Relaxed structures from a DFT study of interstitial O near the interface of amorphous Al2O3 on amorphous InGa3Zn2O8

They can include metastable forms and reference structures, such as a clean host or a free molecule. Learned potentials proposed many of the starting structures, and made any amorphous part.

A periodic cell (Al104Ga60In20O317Zn40, charge +1, net moment 1 μB), relaxed in HSE06:
541
Lattice="11 11 0 -11 11 0 0 0 25.3497" pbc="T T T"
Ga -2.64 3.964 0.222
O -3.156 9.358 0.198
O 7.879 9.363 0.229
O 0.263 9.907 0.267
Ga -2.651 14.988 0.267
O 0.279 20.9 0.295
In 2.521 3.899 0.413
In 2.528 14.902 0.403
O -5.439 7.198 0.6
Zn -3.498 11.291 0.65
O 5.617 7.19 0.712
Zn 7.57 11.307 0.741
Zn -7.432 11.694 0.7
Zn 3.571 11.689 0.685
Ga -1.436 9.091 0.921
Ga -5.472 16.245 0.943
Ga 5.535 16.247 0.944
Ga -1.41 20.085 0.94
Ga 3.419 7.34 0.973
Ga 3.467 18.351 0.97
O -2.074 5.52 1.137
O 3.673 5.475 1.102
O -2.03 16.537 1.118
O 3.682 16.472 1.107
O 1.493 7.717 1.17
O -5.224 14.195 1.183
O 5.801 14.197 1.194
O 1.544 18.738 1.164
In -0.035 6.19 1.256
In 0.014 17.214 1.26
O -2.026 2.882 1.591
O -1.999 13.894 1.587
Zn -0.074 2.877 1.682
O 3.264 10.123 1.741
O 0.329 11.999 1.735
O -8.047 13.318 1.696
O 2.967 13.314 1.674
Zn -0.049 13.889 1.679
O 0.331 0.991 1.753
O -7.723 10.134 1.769
Zn -9.566 9.704 1.924
Zn 1.42 9.697 1.883
O -2.037 10.551 2.111
O 8.994 10.536 2.17
O -4.731 11.373 2.172
O 6.31 11.364 2.224
O -1.133 7.811 2.329
O 0.762 15.497 2.34
O -1.094 18.815 2.341
O 0.712 4.485 2.381
Ga -4.959 13.115 2.609
Ga 6.076 13.115 2.616
O 3.926 7.822 2.731
O -5.015 5.564 2.766
Zn -2.718 6.445 2.761
O -7.063 7.826 2.751
O -5.017 16.513 2.774
Zn -2.671 17.439 2.778
O -3.775 8.039 3.062
O 7.249 8.014 3.081
Ga -0.741 11.39 3.13
Ga 10.307 11.373 3.176
Zn -2.292 3.712 3.271
Ga 5.614 7.296 3.289
Zn -2.288 14.673 3.295
Ga -5.394 7.33 3.362
Ga 3.851 9.89 3.444
Ga -7.177 9.905 3.49
In -3.734 10.042 3.457
In 7.308 10.01 3.519
Ga -8.175 13.034 3.484
Ga 2.843 13.041 3.462
O 0.361 9.854 3.583
O 0.415 20.869 3.654
O 4.672 13.572 3.844
O 0.925 6.73 3.918
O -3.707 13.463 3.908
O 7.309 13.487 3.934
O -6.345 13.551 3.865
Zn -6.228 15.592 3.913
Zn 4.786 15.605 3.893
O 0.969 17.753 3.857
Ga -0.297 8.094 3.965
Ga -0.258 19.114 3.986
Ga 1.252 4.814 4.121
O 2.884 11.377 4.135
Ga 1.281 15.85 4.077
O -8.149 11.377 4.17
O -0.965 1.85 4.296
O -2.304 5.281 4.295
Zn 2.795 7.135 4.26
O -0.993 12.877 4.254
O -2.301 16.256 4.298
Zn 2.808 18.169 4.311
O 5.418 9.749 4.378
O -5.591 9.769 4.399
O 1.765 2.957 4.62
O 3.095 5.22 4.65
O 1.776 13.986 4.571
O 3.123 16.239 4.672
O -2.351 10.702 4.897
O -8.051 8.947 5.042
O 2.94 8.922 4.983
O 8.659 10.695 4.984
O 5.131 7.215 5.117
Zn 1.598 10.356 5.094
O -5.862 7.246 5.172
Ga -2.693 12.541 5.189
Ga 8.328 12.546 5.2
Zn -9.373 10.425 5.279
Ga 5.492 13.485 5.55
O -0.96 8.053 5.647
Ga -5.532 13.466 5.574
O -5.091 15.265 5.624
O 5.923 15.288 5.604
O -0.946 19.051 5.645
O 0.542 15.739 5.816
Zn -0.23 2.823 5.931
O 0.519 4.672 5.869
Ga 4.584 8.836 5.937
Zn -0.297 13.957 5.855
Ga -6.402 8.877 5.993
O -4.362 12.152 6.064
O 6.651 12.172 6.074
In -3.173 4.99 6.193
In -3.186 16.009 6.207
Zn 4.785 5.867 6.394
Zn 4.823 16.868 6.417
O -2.229 2.866 6.508
O -2.242 13.876 6.47
In 2.449 14.896 6.514
In 2.425 3.819 6.585
Zn -0.24 6.339 6.579
Zn -0.224 17.392 6.619
In -1.879 9.614 6.673
O 0.588 10.329 6.684
O 4.057 13.469 6.718
In 9.239 9.643 6.775
O -6.937 13.431 6.779
O 4.543 10.438 6.947
O 0.662 21.332 6.886
O -6.47 10.47 7.026
O -3.894 9.202 7.195
O 7.183 9.239 7.269
Ga 6.303 10.828 7.319
Ga -4.683 10.841 7.355
O 0.971 13.511 7.436
O 1.015 2.408 7.542
O -1.833 5.8 7.456
O 1.291 7.102 7.504
O -1.772 16.697 7.465
O 1.414 18.054 7.481
O -4.679 17.055 7.611
O 3.605 5.121 7.717
O -4.679 6.017 7.663
O 4.234 8.057 7.742
Zn 1.517 11.639 7.739
O 3.666 16.08 7.75
O -6.759 8.064 7.794
Ga 0.85 8.8 7.779
Ga 0.963 19.736 7.875
O -2.109 11.299 8.025
O 9.018 11.304 8.18
Zn -9.536 11.428 8.434
Ga 4.456 12.939 8.424
O -0.815 19.697 8.435
O -0.885 8.967 8.524
Ga -6.497 12.934 8.477
In -2.907 13.249 8.459
In 8.052 13.219 8.476
Ga 3.875 9.792 8.63
O 6.134 12.168 8.649
Zn 2.864 6.731 8.686
In -4.801 7.837 8.74
In 6.21 7.87 8.744
Ga -7.099 9.799 8.717
O -4.8 12.197 8.671
Zn 2.929 17.686 8.733
O 3.166 11.749 8.849
O 2.06 9.537 8.893
Ga 5.439 15.834 8.95
Ga -5.496 15.893 8.919
O -3.841 15.026 9.025
O -3.892 3.991 9.068
O -8.898 9.529 9.058
Ga 0.349 2.84 9.226
Zn -2.25 5.162 9.197
O -7.623 11.709 9.197
Ga 0.386 13.756 9.209
Zn -2.193 16.156 9.243
O -1.383 3.312 9.523
O -1.327 14.237 9.536
O -5.446 9.696 9.62
O 5.467 9.713 9.62
O -6.469 14.381 9.612
Ga -1.342 10.908 9.71
O 0.289 11.881 9.66
O 4.491 14.285 9.662
O 1.567 4.125 9.802
O 4.874 6.356 9.93
Ga -1.501 7.956 9.933
Ga 9.631 11.1 9.947
O 1.613 14.963 9.865
O -3.211 18.301 9.947
Ga -1.504 18.926 9.91
O 0.251 1.081 9.961
O -6.133 6.289 9.993
O -3.226 7.385 9.974
Zn 1.959 11.059 10.333
O -1.004 6.27 10.407
Zn -4.552 11.213 10.505
Zn 6.261 11.27 10.544
O -2.702 11.987 10.523
O -0.96 17.255 10.465
O 2.063 6.985 10.621
O 8.138 12.1 10.564
O 2.125 17.914 10.647
Ga 3.102 3.605 10.725
Ga 3.085 14.325 10.836
O -1.193 9.493 11.019
O -1.225 20.515 10.956
In 0.698 5.495 11.199
Zn -7.502 11.524 11.201
In 0.737 16.395 11.21
O 2.996 9.818 11.328
O 2.431 12.734 11.517
In -1.983 2.721 11.634
O -8.483 13.101 11.564
Zn -3.142 6.354 11.694
Ga 4.511 6.451 11.745
O -7.631 9.694 11.694
In -1.837 13.568 11.672
Zn -3.077 17.296 11.743
Ga 4.46 17.319 11.801
Ga 2.214 8.313 11.909
Ga 2.266 19.26 11.908
O -0.057 3.594 12.015
O 3.604 4.81 12.014
O -5.627 11.865 11.999
O 5.307 12.046 12.072
O -0.026 14.52 12.061
O -2.826 15.402 12.134
O 3.562 15.633 12.056
O -2.881 4.508 12.178
Ga 0.844 1.854 12.347
O -4.899 6.878 12.447
O 6.149 6.914 12.401
Zn 3.684 11.149 12.535
O -0.896 1.212 12.718
O -9.809 10.91 12.82
O -0.715 12.028 12.837
Ga 1.065 12.495 12.797
Ga -1.076 20.095 12.769
Ga -1.113 9.131 12.863
O -2.451 18.852 12.946
O 0.665 19.25 12.95
O 3.549 7.526 12.965
O -2.47 7.85 13.005
O 0.643 8.338 13.018
O 3.523 18.377 13.058
O 0.629 5.655 13.291
Zn -6.566 9.765 13.266
O 0.748 16.569 13.318
Ga -4.871 12.791 13.365
Ga 6.134 12.892 13.433
Ga 6.787 8.243 13.526
O 1.979 11.028 13.515
O -3.011 13.029 13.602
Zn 4.113 4.133 13.707
Ga -4.185 8.062 13.674
O 7.952 13.177 13.673
O -5.033 14.593 13.666
O 5.927 14.698 13.744
O 6.569 10.024 13.774
O -8.931 11.033 13.768
Al -3.198 15.024 13.815
Al 0.131 15.009 13.821
Zn 4.049 15.145 13.813
Al -3.224 4.098 13.863
Al 0.137 4.076 13.884
O -4.703 9.869 13.89
O 1.225 2.672 13.951
O 1.347 13.747 14.054
Al 0.722 7.064 14.286
O 9.739 10.057 14.324
Al 0.761 18.012 14.25
O -1.325 10.003 14.475
Ga 9.42 11.99 14.504
O -1.497 4.07 14.612
Ga -1.593 11.922 14.584
O -1.481 14.965 14.578
O -3.524 5.61 14.831
Al 3.779 7.495 14.803
O -3.496 16.553 14.78
O -7.541 9.253 14.911
O 4.229 5.694 14.992
Al -7.249 7.481 15.028
O 5.819 7.595 15.087
O 3.418 9.29 15.101
Al 2.047 10.445 15.144
O -5.543 12.3 15.091
O 5.495 12.334 15.13
O 4.175 16.675 15.136
O 2.13 6.801 15.244
O -5.222 7.54 15.189
O -0.673 18.239 15.215
Al 6.483 10.828 15.305
O 3.293 3.414 15.428
O -0.639 7.258 15.358
Al -4.641 10.795 15.437
O 2.069 17.791 15.365
Al -8.807 10.312 15.537
O 3.284 14.394 15.535
Al -5.106 16.771 15.613
Al 1.442 2.485 15.712
Al -5.135 5.723 15.692
Al -2.183 6.436 15.73
Al -2.21 17.445 15.706
Al -1.045 19.962 15.718
O 0.856 4.288 15.757
Al 2.559 5.113 15.815
Al 1.478 13.466 15.825
O -0.485 1.91 15.86
O -3.014 11.323 15.909
O 8.085 11.354 15.879
O -0.464 12.863 15.884
O 0.804 15.244 15.9
Al 2.499 16.079 15.887
Al -1.016 8.968 15.972
O 0.719 9.62 16.024
O -8.698 11.987 16.04
O -2.713 8.162 16.087
O 2.316 11.92 16.06
Al -6.214 13.686 16.122
O -2.668 19.196 16.073
O 0.627 20.581 16.102
Al 4.797 13.665 16.182
Al -1.204 3.532 16.384
Al -1.141 14.536 16.371
O 5.789 9.778 16.517
O -5.156 15.099 16.463
O 5.842 15.076 16.531
O -5.303 9.713 16.638
Al 6.652 8.194 16.723
Al 4.124 9.328 16.741
Al -4.353 8.153 16.769
O -2.845 13.836 16.947
O -1.951 16.153 16.922
O -1.985 5.156 16.959
O 4.11 7.614 17.005
O 8.133 13.841 16.979
O -6.998 7.627 17.083
O -4.298 6.324 17.243
O -4.238 17.346 17.158
Al -3.628 15.384 17.342
Al -3.642 4.383 17.409
O -8.179 10.139 17.394
Al -2.98 12.174 17.477
Al 8.046 12.165 17.461
O 2.633 5.277 17.568
Al -6.714 9.269 17.593
O 2.966 10.167 17.649
O -6.62 12.931 17.632
O 2.604 16.217 17.631
O 1.595 2.587 17.742
O 4.381 12.91 17.678
Al 1.221 9.596 17.751
O 1.61 13.53 17.776
Al 2.762 11.994 17.918
Al -8.291 12.067 17.875
Al 1.046 20.566 17.86
Al 2.935 6.944 18.128
O -0.741 9.096 18.072
O -0.614 3.465 18.183
O 1.477 7.933 18.22
O -0.595 14.456 18.208
Al 2.826 17.871 18.16
Al 1.282 4.326 18.346
O 6.625 11.58 18.336
O 1.456 18.931 18.33
O -0.707 20.095 18.345
O -4.388 11.569 18.356
O -1.537 11.804 18.433
Al 1.22 15.288 18.367
Al -0.003 1.806 18.523
O -4.102 8.48 18.511
O 6.934 8.504 18.456
O 9.442 11.802 18.49
Al 0.012 12.778 18.519
O 0.205 5.714 18.577
O -10.011 11.222 18.574
O 0.98 11.175 18.576
O 0.195 16.721 18.631
Al -0.161 7.419 18.947
Al -3.69 17.796 18.925
Al -1.443 5.041 18.957
Al -3.663 6.774 18.969
Al -1.466 16.033 18.96
Al -0.218 18.419 19.047
O -3.406 4.757 19.122
O -1.918 6.846 19.09
O -3.419 15.717 19.073
O -1.954 17.815 19.112
Al -5.78 12.511 19.183
Al 5.219 12.519 19.218
Al -1.407 10.264 19.318
O -6.355 9.33 19.372
Al 6.461 10.025 19.378
Al 9.515 10.272 19.422
Al -4.517 9.968 19.532
O -7.555 11.88 19.583
O 4.817 9.317 19.653
O 3.469 11.905 19.677
O 3.534 6.77 19.759
O 3.548 17.735 19.756
O 1.964 4.242 20.068
O -4.954 6.403 20.136
O 6.025 6.38 20.07
O 6.058 13.865 20.139
O 1.951 15.223 20.087
O 0.557 1.915 20.235
O -2.887 10.194 20.217
O 0.566 12.877 20.234
O -4.951 13.812 20.177
O 8.017 10.06 20.259
Al -6.06 7.77 20.543
Al 1.108 11.132 20.463
Al -9.947 11.175 20.49
Al -4.784 15.63 20.52
Al 6.226 15.648 20.547
Al 4.991 7.788 20.629
O -8.845 9.748 20.573
O 2.209 9.721 20.601
O -5.34 11.357 20.582
O 5.778 11.426 20.626
O -1.125 4.686 20.68
O 0.277 7.486 20.663
Al 3.887 10.443 20.684
Al -7.152 10.48 20.678
O -1.127 15.694 20.691
Al 3.022 5.486 20.823
O -0.434 10.3 20.754
Al 3.026 16.449 20.834
O 0.224 18.463 20.764
O -0.502 21.386 20.833
O -4.697 8.814 21.187
Al 1.373 3.042 21.251
Al 1.399 13.99 21.251
O 4.448 4.575 21.378
O 4.448 15.54 21.38
Al 0.12 5.83 21.536
Al 1.808 8.141 21.532
Al 6.66 12.765 21.489
Al 1.781 19.16 21.538
O 6.34 8.51 21.614
Al -4.344 12.679 21.551
Al 0.146 16.78 21.579
O -7.297 8.275 21.797
O 1.877 6.239 21.926
O 3.676 8.166 21.876
Al 7.678 9.518 21.914
Al -3.317 9.662 21.86
O 1.919 17.264 21.931
O -3.726 4.839 22.033
O 8.336 13.312 21.985
O -2.67 13.373 21.96
O -3.75 15.885 22.03
Al -2.041 4.18 22.145
Al -2.084 15.218 22.107
O -8.246 13.458 22.248
O -9.918 11.428 22.282
O 1.097 11.407 22.258
O 2.776 13.414 22.256
O 0.478 3.98 22.407
O 0.542 14.983 22.4
O -7.055 10.946 22.482
O 4.002 10.901 22.495
Al -0.298 10.21 22.578
Al -0.299 21.19 22.622
O -1.858 9.109 22.709
O -3.949 11.134 22.719
Al 4.223 14.341 22.66
Al -6.788 14.376 22.658
O -1.813 20.02 22.723
O -1.138 6.066 22.754
O 7.179 11.071 22.847
O 5.708 13.408 22.85
O -1.133 16.935 22.85
O -5.318 13.424 22.854
O 0.87 8.833 23.026
Al 2.568 11.792 23.043
O 0.913 19.852 23.043
Al -8.462 11.849 23.061
O -5.892 6.446 23.235
Al -4.35 5.767 23.412
O 5.054 6.376 23.445
Al -6.726 7.927 23.423
Al -4.366 16.786 23.434
Al -1.674 7.509 23.524
Al 4.29 7.911 23.481
Al -5.58 10.843 23.495
Al 5.455 10.804 23.543
Al 8.506 12.326 23.473
Al -2.242 12.751 23.575
Al -1.664 18.442 23.565
O -1.691 3.794 23.945
O 10.013 11.46 23.894
O -0.938 11.566 23.882
O -1.671 14.595 23.926
O -3.363 7.144 23.953
O -5.5 9.14 23.992
O -3.346 18.115 24.029
Al 0.074 3.968 24.083
O 5.469 9.137 24.141
Al 0.103 14.989 24.068
O -6.903 14.47 24.418
O 4.118 14.484 24.412
O -8.024 8.034 24.599
O 2.949 8.042 24.626
O 2.148 11.549 24.694
O -8.862 11.564 24.712
O -4.315 4.623 24.82
Al 1.107 8.403 24.774
Al -5.249 13.569 24.767
Al 5.763 13.572 24.778
O -4.282 15.608 24.825
Al 1.14 19.411 24.787
O -5.848 11.841 24.917
O 5.156 11.855 24.919
O -3.442 12.912 24.865
O 7.573 12.889 24.87
O 0.953 5.147 25.032
O -0.683 7.723 24.981
Al -4.358 8.207 24.998
O 0.967 16.175 25.008
O -0.638 18.709 24.986
O 0.544 2.592 25.079
Al 6.662 8.197 25.07
O 0.596 13.623 25.076
Al 0.431 0.755 25.249
Al 0.451 11.767 25.233
